DFT results

| compound | symmetry | method | result |
|---|---|---|---|
| Ag1 In1 Mg2 S4 | Cm | strained cells' stresses (r2SCAN) | longitudinal elastic constant cl (input to AMSET) 78 GPa |
| L12 hafnium trialuminide | - | r²SCAN | V/N 16.8 Å^3/atom |